formula	system	theory	remark	result
OH-terminated α-cristobalite SiO2(101) with 4.9 single Si-OH groups per nm²	band of the antisymmetric C-H stretch of CH3 bonded to C (12 modes per cell) at the reacting site after the step O-H* + Mo(NtBu)2(NMe2)2 → O-Mo(NtBu)2(NMe2)* + HNMe2, lateral cell size 1.6 nm²	rev-vdW-DF2	the product may have lower forms	mean length of the stretching bonds 1.101 Å
adsorbate-free Si(001)-(2x1)	band of the symmetric Si-H stretch of SiH2 bonded to Ge and Si (mixed with the Si-H stretch of SiH3 bonded to Si; one mode per cell) at the reacting site after the step Si2H6(g) → Si2H5* + H* (at neighbouring atoms of two dimers in one row (bare Si and bare Ge)), lateral cell size 2.4 nm²	r2SCAN+rVV10	the product may have lower forms	mean length of the stretching bonds 1.486 Å; Cartesian force constant between the bond's two atoms (along the bond) 16.6 eV/Å²; share of the named motion in the band 54 %